First-principles data

Crystal  Symmetry  Case  Theory  Remark  Result
monoclinic BaZnBiSb  C2/m  neutral antimony antisite on the bismuth site, 32 atoms per supercell  HSE03  -  density of states within about 0.4 eV of the Fermi level 0.173 states/eV per atom
tetragonal MnFeAu₄Zn₂  P4/mmm  -  BEEF-vdW  doubtful: it includes the strain energy of another functional's geometry  energy of mixing from MnAu2Zn and FeAu2Zn in the Fm-3m structure -3.816 meV/atom
stannite Cu₂CdGeTe₄  -  substitutional bismuth impurity at the tellurium site, site fraction 1/16  DFT-r2SCAN  -  calculated gap between filled and empty levels 0.000 eV
cubic VMo₃ (110)  Fm3̄m  6.5 Å slab  DFT-HSE06  -  work function 4.77 eV